First-principles data

## Ta3CuAl2C (tantalum copper aluminum carbide) (Fd-3m, No. 227)
r2SCAN results
elastic shear modulus: 142 GPa
Young's modulus E: 347 GPa

## FeIr8 intermetallic (I4/mmm, No. 139)
r2SCAN results
elastic shear modulus: 205 GPa
Young's modulus E: 512 GPa

## NbSI2 (P1, No. 1)
r²SCAN+rVV10 results
elastic shear modulus: 17 GPa
Young's modulus E: 41 GPa

## Y2GeI2 (R-3m, No. 166)
r²SCAN+D4 results
elastic shear modulus: 15 GPa
Young's modulus E: 38 GPa

## MgCd5As4 (magnesium cadmium arsenide) (Ibca, No. 73)
r²SCAN+rVV10 results
elastic shear modulus: 22 GPa
Young's modulus E: 58 GPa

## Ir3Sn3Ge4 (iridium tin germanide) (Im-3m, No. 229)
r2SCAN results
elastic shear modulus: 85 GPa
Young's modulus E: 213 GPa

## LiNi2Al4 (R-3m)
PBEsol results
elastic shear modulus: 68 GPa
Young's modulus E: 170 GPa

## Sc2OS (R3m, No. 160)
r2SCAN results
elastic shear modulus: 94 GPa
Young's modulus E: 228 GPa

## Al5O3(PO4)3 (C2, No. 5)
r2SCAN results
elastic shear modulus: 39 GPa
Young's modulus E: 93 GPa

## AlSeBr (P3m1)
r²SCAN+rVV10 results
elastic shear modulus: 14 GPa
Young's modulus E: 35 GPa

## CaNi2PdO6 (calcium nickel palladium oxide) (Cmmm, No. 65)
r²SCAN+U results
elastic shear modulus: 76 GPa
Young's modulus E: 193 GPa

## Y4BS3 (I4/mmm)
PBEsol results
elastic shear modulus: 66 GPa
Young's modulus E: 162 GPa

## Ta9W (Cmmm)
r2SCAN results
elastic shear modulus: 66 GPa
Young's modulus E: 180 GPa

## Sc2MgNi intermetallic (F-43m, No. 216)
r2SCAN results
elastic shear modulus: 37 GPa
Young's modulus E: 94 GPa

## MgAg3 intermetallic (P63/mmc, No. 194)
r2SCAN results
elastic shear modulus: 30 GPa
Young's modulus E: 82 GPa

## V2CCl2 (P-3m1, No. 164)
r2SCAN results
elastic shear modulus: 15 GPa
Young's modulus E: 42 GPa

## Zn10Ni3O16 (Pmn21)
r²SCAN+U results
elastic shear modulus: 63 GPa
Young's modulus E: 168 GPa

## V3Cr3GeSi (Ia-3, No. 206)
PBEsol results
elastic shear modulus: 141 GPa
Young's modulus E: 352 GPa

## ScW2C3 (P63/mmc)
r2SCAN results
elastic shear modulus: 163 GPa
Young's modulus E: 416 GPa

## Na2PbNiO4 (sodium lead nickel oxide) (I212121, No. 24)
r²SCAN+U results
elastic shear modulus: 67 GPa
Young's modulus E: 167 GPa

## Ti3InO (titanium indium oxide) (Cmcm, No. 63)
r2SCAN results
elastic shear modulus: 65 GPa
Young's modulus E: 169 GPa

## BaPr3Cu4 intermetallic (P3m1, No. 156)
r²SCAN+rVV10 results
elastic shear modulus: 10 GPa
Young's modulus E: 29 GPa

## LuHfPt2SnBi (P-4m2, No. 115)
r2SCAN results
elastic shear modulus: 58 GPa
Young's modulus E: 149 GPa

## ZnSiAsP (I212121, No. 24)
r2SCAN results
elastic shear modulus: 54 GPa
Young's modulus E: 133 GPa

## LiNbIr6 intermetallic (Fm-3m, No. 225)
r2SCAN results
elastic shear modulus: 157 GPa
Young's modulus E: 399 GPa

## Bi2CdS4 (bismuth cadmium sulfide) (R-3m, No. 166)
r²SCAN+D4 results
elastic shear modulus: 20 GPa
Young's modulus E: 52 GPa

## MoReOs6 intermetallic (P-6m2, No. 187)
r2SCAN results
elastic shear modulus: 253 GPa
Young's modulus E: 629 GPa

## Mg3VS4 (magnesium vanadium sulfide) (Pm-3m, No. 221)
r²SCAN+rVV10 results
elastic shear modulus: 60 GPa
Young's modulus E: 145 GPa

## rippite (KNbSi2O7)
r2SCAN results
elastic shear modulus: 59 GPa
Young's modulus E: 150 GPa

## In2AlS4 (indium aluminum sulfide) (Fd-3m, No. 227)
r2SCAN results
elastic shear modulus: 25 GPa
Young's modulus E: 69 GPa

## Zn3As2S6 (I-43m, No. 217)
r2SCAN results
elastic shear modulus: 18 GPa
Young's modulus E: 47 GPa

## elpasolite K2NaAlH6
r²SCAN+rVV10 results
elastic shear modulus: 26 GPa
Young's modulus E: 61 GPa